First-principles data

When the reaction SiH3CH3* → CH3* + SiH3* on Si-terminated tetragonal WSi2(112) precovered with 12.9 O per nm² (1.24 nm² cell) is calculated with rev-vdW-DF2 (remark: this method missed its lab check on clean surfaces' barriers; the surface itself rearranges; the layer rearranges into a higher form than its reference, and a lower one may exist; may include a further rebuilding of the surface), the activation barrier from the adsorbed reactant is 3.51 eV, the reverse activation barrier from the separately adsorbed products is 3.45 eV and the energy of the transition state relative to the gas-phase reactant is 2.92 eV.
When Si dangling bond back-bonded to one Ge, one O and one Si near the interface of HfO2/SiO2 on Si0.75Ge0.25(001) pseudomorphically strained to Si (0.6 Å into the Si0.75Ge0.25 from interface 1, the upper (001) face of Si0.75Ge0.25 against SiO2, total charge 0, reaction: Si-H + H2S → Si-SH + H2) is calculated with HSE06 + transition-state theory with a kT/h prefactor (remark: one path at one site in one model; the molecule starts bonded to another atom; an end point may not be fully relaxed; the reactants have a lower arrangement; not checked against measurements), the log10 of the zero-point-corrected forward rate per second (at 125 °C) is -30.7 and the log10 of the zero-point-corrected forward rate per second (at 400 °C) is -12.6.
We ran PBEsol ΔSCF on r2SCAN+rVV10 geometries on a surface O atom (bonded to H and Zn, and to Si of the adsorbate; donating an H bond to O; 0.5 Å above the adsorbate-free surface's top heavy atom) beside reacted SiH2I2 (split into SiH2 (on O) and 2 × I (on Zn)) on (0001)-oriented wurtzite-phase ZnO, surface-hydroxylated to 5.6 bridging OH groups/nm² (at a coverage of 0.92/nm²) (remark: its lab check passed, but had no case like this; the slab has an unscreened polarization field; the slab's own field lowers the top's lines by roughly 0.2 eV against the substrate's; other products may be lower) and found that its core-level O 1s binding energy (from the vacuum level of the adsorbate-free surface, calibrated to one measured line) is 535.58 eV and its core-level O 1s binding-energy shift (relative to the substrate's own line) is 2.06 eV.
When a chlorotrimethylsilane molecule adsorbed on the clean (110) face of GaP (non-dissociative adsorption, θ = 0.80 nm⁻²) is calculated with r2SCAN+rVV10, the shortest bond from adsorbate Cl to surface Ga is 2.62 Å and the largest change in Si-Cl bond length on adsorption is 0.056 Å.
When the etch step (*AsH)(*Br)2GaBr → the surface without it + GaBr3(g) (GaBr3 leaving; once the site has reacted with 3 HBr) on bare In0.5Ga0.5As(110) surface (A = 1.46 nm² per surface cell) is calculated with ωB97M-V//r2SCAN+rVV10 (remark: not checked against measurements; no saddle was found; the alloy is an ordered stand-in), the activation barrier is 1.67 eV.
We ran r2SCAN ΔSCF on an In atom (neighbours O at 2.03, 2.15, 2.16, 2.18, 2.32 and 2.34 Å; nearest metal Ga at 2.97 Å; 2.87 Å from the defect) at interstitial H (charge +1; as a hydroxyl; nearest metals Ga at 2.2 Å, Zn at 2.4 Å, Ga at 2.7 Å, In at 2.8 Å and In at 2.9 Å) in a-InGaZnO (In:Ga:Zn = 1:4:1) (remark: not checked against measurements; a learned potential made the glass; without the cell's charged background, about 0.2 eV higher per unit of positive charge) and found that its core-level In 3d binding-energy shift (relative to its element's mean in the defect-free film) is 0.00 eV.
When the reaction Rh(Me-amd)(CO)2* → Rh(CH3NC(CH3)NCH2)(CO)2* + H* on Rh(111) precovered with 5.1 C2H5 per nm² (1.57 nm² cell, Me-amd: N,N'-dimethylacetamidinate) is calculated with optB88-vdW//rev-vdW-DF2 (remark: the same calculation in rev-vdW-DF2 missed its lab check on clean surfaces' barriers; any barrier to entering the layer is left out), the energy of the transition state relative to the gas-phase reactant is -0.36 eV.
We ran DD-RSH-CAM on a lithium-on-germanium substitution in zinc blende GeSi and found that its distance from the Li atom to its nearest neighbour, Ge (charge 0) is 2.51 Å and its displacement of the Li atom from the lattice site (charge 0) is 2.25 Å.
We ran rev-vdW-DF2 on SiBr2I2(ads) → SiBrI2(ads) + Br(ads) on Si-terminated Mo5Si3(110) (remark: a much lower path may exist; DFT didn't follow the whole path) and found that its Br-Si distance in the transition state (breaking bond) is 2.34 Å, its magnitude of the transition state's imaginary frequency (rigid slab) is 31 cm-1, its net Bader charge on the adsorbate in the transition state is -0.31 e and its zero-point correction to the forward barrier is -0.01 eV.
We ran r2SCAN-D4/SMD//B3LYP-D4 on the rupture of the Si–N bond of Si(NH2)F2-NHSiH3 (a molecular model of silicon nitride) by the OH⁻ anion together with the N(CH3)4⁺ cation in water (extra explicit H2O: 3, etchant: 1 mol/L, preassociated, mechanism: associative) (remark: this method missed its lab check; in ωB97M-V/SMD it lies below a neighboring minimum, so is no barrier from that side) and found that its Gibbs energy of the third transition state relative to the separated reactants (Si-N breaks and H transfer, 25 °C) is -5.2 kJ/mol.
We ran rev-vdW-DF2 on the reaction Al(Me-amd)(C2H5)* → Al(C2H5)* + Me-amd* on Al/Ru-terminated RuAl(110) (Me-amd: N,N'-dimethylacetamidinate) and found that its Al-N distance in the transition state (breaking bond) is 2.51 Å, its magnitude of the transition state's imaginary frequency (rigid slab) is 85 cm-1, its net Bader charge on the adsorbate in the transition state is -0.21 e and its zero-point correction to the forward barrier is 0.01 eV.
When Mg-substituted rocksalt SrO (1 Mg_Sr per 16-f.u. cell) (stress-free R3m reference state, axes a_pc ≤ b_pc ≤ c_pc, monodomain at 0 K, fixed-strain boundary conditions) is calculated with PBEsol (remark: the same calculation in r2SCAN+rVV10 missed its lab check), the lowest principal static permittivity is 18.2, the middle principal static permittivity is 18.2 and the highest principal static permittivity is 19.2.